At the RPBE on r2SCAN geometries level, the iron interstitial (Fe(i)) in Ti3SiC2 (P63/mmc, No. 194) shows a Fe site moment, m(Fe) of 0.97 μB.
At the HSE06 hybrid DFT level, substitutional barium on the gallium site (Ba(Ga)) in GaP (remark: not checked against measurements) shows a luminescence band width at 300 K for capture of an electron by the defect with charge 0 of 0.31 eV.
According to HSE06 hybrid DFT, substitutional calcium on the aluminum site (Ca(Al)) in α-AlF3 (R-3c, No. 167) (μi = μi(pure element) for every species) (remark: not checked against measurements) has a formation energy for EF in the middle of the band gap of 2.02 eV, a ground-state defect charge for EF − EV = Eg/2 of -1 e, a formation energy (charge +1, Fermi level at VBM) of 5.26 eV, a formation energy (charge 0, Fermi level at VBM) of 6.05 eV and a formation energy (charge -1, Fermi level at VBM) of 7.30 eV.
According to RPBE//r2SCAN+rVV10, the reaction SiH2I2(g) → SiH2I* + I* (dissociative adsorption; SiH2I goes to the Si rest atom and I to the Si adatom) at an adatom and the nearest rest atom (bare Si and bare Si) on clean adatom-covered Si(111)-(2×2) surface (in-plane supercell area 1.54 nm²) (remark: r2SCAN+rVV10 missed its lab check on barriers) has a surface reaction barrier from the adsorbed reactant, E_act of 0.15 eV, a transition state energy with respect to the isolated reactants of 0.30 eV, a backward reaction barrier of 1.83 eV and an overall energy barrier (largest rise from any state to a later one) of 0.30 eV.
According to PBE0-D3(BJ)//ωB97X-D3(BJ), the gas-phase ion-pair formation e⁻ + Cr(C2Me2)(CO)4 → Cr(CO)4⁻ + MeC≡CMe⁺ + e⁻ (C2Me2: 2-butyne) (remark: not checked against measurements) has a thermodynamic threshold (T = 0 K) of 9.43 eV.
According to r2SCAN on HSE06 geometries, the carbon–potassium complex (C(Si)–K(i)) in alpha-quartz SiO2 (charge 0, spin 1/2, about C1 symmetry, nucleus: O with 1 C at 1.38 Å, 1 Si at 1.64 Å and 1 K at 2.80 Å, 1.38 Å from the atom with the most spin) (remark: in a test radical the isotropic part was over 25% off the all-electron value) has a ¹⁷O isotropic hyperfine coupling constant of -17.8 MHz and an anisotropic part b of the ¹⁷O hyperfine interaction (A∥ = a_iso + 2b) of -17.0 MHz.
According to HSE06 on r2SCAN geometries, a Zn atom (bonded to 4 O at 1.92 to 2.08 Å) in non-crystalline In–Ga–Zn oxide with [In]:[Ga]:[Zn] = 2:3:1 (sample 8, generated by quenching, no defect introduced) (remark: such values missed their lab check; a learned potential made the glass) has a nuclear quadrupole coupling constant C_Q of ⁶⁷Zn of 14.7 MHz.
According to r2SCAN meta-GGA, the magnesium–phosphorus complex (Mg(Si)–P(Si)) in 4H-SiC (P63mc, No. 186) (4H, q = -1, C1 defect symmetry) has a shortest P–C bond length at the defect of 1.736 Å and a total magnetic moment (spin contribution) of 0 μB.